DFT results

* amorphous Ga-Zn-O with Ga:Zn = 1:2, O atom (bonded to 4 Zn; 2.82 Å from the defect) at an O vacancy holding one H (charge +1; as H on metal; the missing O was bonded to 1 Ga and 3 Zn; nearest metals Ga at 1.8 Å, Zn at 2.0 Å, Zn at 2.3 Å, Zn at 3.1 Å and Ga at 3.4 Å): LAK on r2SCAN geometries (remark: such values missed their lab check; a learned potential made the glass; includes a lasting rearrangement of the glass) electric quadrupole coupling constant C_Q of the O-17 nucleus 1.21 MHz
* Si0.5Ge0.5(100)-(2×1), with one H on each dimer atom, etch step F2(g) → F (on the site's neighbour Si) + F (on the site's own Si), with the surface's Si-Si (the named bond) parted (the first reaction of F2 near the Si-Si back bond of (*GeH)(*Si)2SiH), near the site: one Si that starts bonded to Si at 2.35, Si at 2.36, Si at 2.40 and Ge at 2.41 Å, 1.22 nm² cell: RPBE//r2SCAN+rVV10 (remark: not checked against measurements; one random arrangement of the alloy) E_rxn (product minus isolated reactants) -6.16 eV
* oxygen vacancy in amorphous gallium–zinc oxide (Ga:Zn atomic ratio 2:1), site average: HSE06 (relaxed in HSE06) + transition-state theory with r2SCAN prefactors (remark: a learned potential made the glass; not checked against measurements) common logarithm of the vacancy jump frequency in s⁻¹ over the lowest barrier, charge state +2, at 100 °C 2.8
* isolated Cl adatom on the bare GaN(10-10) surface: r2SCAN+rVV10 (remark: not checked against measurements) E_ads (vs. isolated atom, negative = bound) -2.937 eV
* gaseous SbH2(NHtBu), name: (tert-butylamido)dihydridoantimony: ωB97X-D3(BJ) vibrational zero-point energy 4.170 eV
* reaction Ru(CH2CHCHCH2)(PhEt)* → Ru(CH2CHCCH2)(PhEt)* + H* on Ru(10-15) precovered with 5.9 CO per nm², 1.69 nm² cell, PhEt: ethylbenzene: RPBE//rev-vdW-DF2 (remark: an adsorbed state may be short-lived) intrinsic activation energy of the surface step, from the adsorbed reactant 0.78 eV
* amorphous Ga-Zn-O with Ga:Zn = 1:1, O atom (bonded to 1 Ga and 2 Zn at 1.84 to 1.94 Å), defect-free quenched configuration #8: LAK on r2SCAN geometries (remark: such values missed their lab check; a learned potential made the glass) electric quadrupole coupling constant C_Q of the O-17 nucleus 3.81 MHz
* non-crystalline HfO2 carrying 6.7 OH per nm² of surface, reacted BuPO3H2 (split into C4H10O3P (on Hf) and H (on O)), coverage 0.42 × 10¹⁴ cm⁻²: r2SCAN on r2SCAN+rVV10 geometries (remark: one small patch, and a learned potential made the glass; other products may be lower) vacuum-level shift upon adsorption (vs. the adsorbate-free surface) 0.07 eV
* gas-phase ion-pair formation e⁻ + ScEt2(OH) → ScEt(OH)⁺ + C2H5⁻ + e⁻: B2GP-PLYP-D3(BJ)//ωB97X-D3(BJ) (remark: not checked against measurements) 0 K thermochemical limit for the reaction 8.77 eV
* amorphous phase of In-Ga-Zn-O with 4:1:1 cation stoichiometry, In atom (with a share of the trapped electrons; neighbours O at 2.14, 2.26, 2.31 and 2.35 Å; nearest metal In at 3.37 Å; 4.13 Å from the defect) at interstitial H (charge -1; as a hydroxyl; nearest metals Zn at 2.3 Å, In at 2.6 Å, In at 2.6 Å, Zn at 2.9 Å and In at 3.0 Å): HSE06 on r2SCAN geometries (remark: such values missed their lab check, which had only other elements; a learned potential made the glass; it may ionize in a larger cell; metals trap two of the electrons, and in HSE06 such forms are almost never as stable as charge +1) ¹¹⁵In quadrupolar coupling constant C_Q -182 MHz, EFG tensor asymmetry 0.39
* Ga2O3 (amorphous), Ga atom (bonded to 3 O; to 4 O without the defect; 2.30 Å from the defect) at an O vacancy holding two H (charge +2; as one H on metal and a hydroxyl; the missing O was bonded to 3 Ga; nearest metals Ga at 1.8 Å, Ga at 1.8 Å, Ga at 2.3 Å, Ga at 2.9 Å and Ga at 3.3 Å): r²SCAN (remark: such values missed their lab check; a learned potential made the glass) C_Q (e²qQ/h) of ⁷¹Ga 58.0 MHz, EFG tensor asymmetry 0.47
* heavily doped GaSb (F-43m) with 3.12% substitution of Sb by Ge ([Ge] = 5.5×10²⁰ cm⁻³), periodically repeated neutral impurity, at the pure host's r2SCAN+rVV10 lattice constants, SOC not included: LAK on r2SCAN geometries (remark: the same calculation in HSE06 missed its lab check) doping-induced increase in optical bandgap 0.429 eV, hole optical effective mass 0.326 m0, bare plasma energy 1.52 eV
* amorphous In-Ga-O with In:Ga = 1:2, O atom (bonded to 1 In and 3 Ga; 3.91 Å from the defect) at interstitial H (charge -1; as H on metal; nearest metals In at 1.8 Å, Ga at 1.9 Å, Ga at 2.6 Å, In at 2.7 Å and Ga at 3.2 Å): LAK on r2SCAN geometries (remark: such values missed their lab check; a learned potential made the glass; usually not the lowest form at this charge) electric quadrupole coupling constant C_Q of the O-17 nucleus 1.39 MHz
* hexagonal lanthanum oxide, Cr_La, charge +1, spin 1, about C3v symmetry, nucleus: Cr with 4 O at 1.77 to 1.82 Å, part of the defect and with the most spin: HSE06 (remark: transition-metal guests' couplings missed their lab check; the orbital term is left out, and may be large) smallest-magnitude principal value of the ⁵³Cr hyperfine tensor 1.73 MHz, second-strongest principal component of the chromium-53 hyperfine interaction 36.2 MHz, largest-magnitude principal value of the ⁵³Cr hyperfine tensor 36.2 MHz, core spin-polarisation contribution to the ⁵³Cr Fermi contact term 52.1 MHz
* HfC (hafnium carbide) (space group No. 225), Rh diffusion by exchange with a vacancy, on the Hf sublattice, in a pair with one Hf vacancy: r²SCAN Q_Bader(Rh), lowest-energy state 0.18 e, magnetic moment of Rh in the lowest-energy state 0 Bohr magnetons, relaxation volume in the lowest-energy state -3.0 Å3, shortest Rh-C distance in the lowest-energy state 2.19 Å
* zinc-blende ZnS, Mo_i, optimal growth conditions for doping, Mo at 0 eV on a chemical-potential scale where the pure element is 0: r2SCAN with HSE06 band edges (remark: a lower state may be missing; not checked against measurements) charge-state +2 formation energy (EF at the VB maximum) 1.07 eV, charge-state +1 formation energy (EF at the VB maximum) 2.70 eV, charge-state 0 formation energy (EF at the VB maximum) 5.20 eV, charge-state -1 formation energy (EF at the VB maximum) 9.23 eV, defect formation energy at mid-gap 4.39 eV
* β-Si3N4(0001) with 6.0 OH and 6.0 NH per nm², after adsorbing 5.3 HCl per nm², 1.50 nm² cell: r2SCAN+rVV10 (remark: a rebuilt layer, which a real surface needn't reach; from a provisional projection; the starting surface has a lower form) average ICOHP of the H-N bonds for added H coordinated to 1 N -8.50 eV, avg. H-N bond order from ICOBI, added H on 1 N 0.79
* amorphous Ga-Zn-O with Ga:Zn = 5:1, Ga atom (bonded to 4 O at 1.80 to 1.93 Å), defect-free quenched configuration #6: r2SCAN with semicore states (remark: such values missed their lab check; a learned potential made the glass) C_Q (e²qQ/h) of ⁷¹Ga -26.4 MHz
* single Cl-for-O substitution in an amorphous oxide with cation composition In:Ga:Zn = 2:1:1: HSE06 (relaxed in HSE06) (remark: a learned potential made the glass; not checked against measurements; the sites that gave a value needn't be typical) σ(ΔE_rxn) over sites for filling V_O from ½Cl2 (q = 0 → +1, EF = EC) 0.53 eV, σ(ΔE_rxn) over sites for filling V_O from ½Cl2 (q = +2 → +1, EF = EC) 0.67 eV
* Dy-doped rutile TiO2 with 1 Dy replacing Ti and 1 interstitial H per 16 formula units, lowest-energy configuration in the search, zero-stress geometry, symmetry P1, a ≤ b along the parent rutile axes: PBEsol on r2SCAN+rVV10 geometries (remark: this method missed its lab check; the rutile cell can't hold a distortion that may lower it) electronic contribution to the permittivity along a 6.86, clamped-ion permittivity along the b axis 6.87, optical dielectric constant along the c axis 8.06
* Zn_5 on single-layer MoS2, lowest-energy structure found, unreacted with the surface: r2SCAN+rVV10 (remark: this method missed its lab check; a larger cell may hold a lower, longer shape) energy released per atom when isolated adatoms aggregate into the cluster (positive if exothermic) 0.37 eV, detachment energy of one atom to an isolated adatom 0.56 eV, energy per atom above the bulk-metal reference 1.13 eV, mean adsorption energy per atom relative to free atoms (positive = exothermic) 0.56 eV, binding energy relative to separate adsorbed clusters of 3 and 2 atoms (positive if bound) 0.74 eV
* surface step MoO2Cl2* + H* → MoO2Cl* + HCl* on the Si-terminated (112) surface of tetragonal MoSi2 with 7.3 pre-adsorbed H per nm², 1.24 nm² surface supercell: harmonic transition-state theory on r2SCAN+rVV10//rev-vdW-DF2 (remark: the same calculation in rev-vdW-DF2 missed its lab check on clean surfaces' barriers; the surface itself rearranges; the layer rearranges into a higher form than its reference, and a lower one may exist; an adsorbed state may be short-lived; it may split as it lands; the barrier may be far too high, as the path may not begin at the reactant's lowest pose; may be too fast, as any rise to the separated fragments isn't counted) log10 of the forward rate constant in s⁻¹ at 200 °C, per site at unit coverages -19.8, log10 of the forward rate constant in s⁻¹ at 300 °C, per site at unit coverages -13.9, log10 of the forward rate constant in s⁻¹ at 400 °C, per site at unit coverages -9.8
* crystalline InAlP2 (P-4m2) with 6.8×10²⁰ cm⁻³ of Be impurities at 6.25% In-site occupancy, ordered alloy supercell, periodic charge-neutral doping, pristine r2SCAN lattice constants, SOC not included: HSE06 on r2SCAN geometries (remark: not checked against measurements) energy of the conduction valley at 0.21 of the way from Γ to Z relative to the band edge in the undoped host 0.135 eV, change on doping in the energy of the conduction valley at 0.21 of the way from Γ to Z relative to the band edge -0.016 eV, energy of the R-point conduction-band valley above the conduction-band minimum (undoped host) 0.323 eV, change upon doping in the energy offset of the R conduction valley from the CBM -0.022 eV
* a single P adatom on W(100): transition-state theory on r2SCAN+rVV10 (remark: this method missed its lab check on barriers; the slab's magnetism may be an artefact) site-to-site jump frequency per path along the easiest direction at 25 °C 4.7e-20 s⁻¹, site-to-site jump frequency per path along the easiest direction at 100 °C 1.4e-13 s⁻¹, site-to-site jump frequency per path along the easiest direction at 250 °C 3.6e-06 s⁻¹, site-to-site jump frequency per path along the easiest direction at 400 °C 0.045 s⁻¹